Computed values

antipolar orthorhombic (Pbca) HfO2, clamped to the polar phase's (011) plane at 0% biaxial strain, in its own lowest orientation / HSE06 on r2SCAN+rVV10 geometries (remark: not checked against measurements) / energy above the polar Pca2_1 film -13.9 meV per formula unit